LiTa3O8(110) [C2/c] deposited on AlInAs2(100) [P-4m2] [zincblende (110)] was studied in r²SCAN+rVV10 with HSE06 band edges, where its VBO (film − the substrate) equals -4.01 eV and its CBO (film − the substrate) equals -0.506 eV.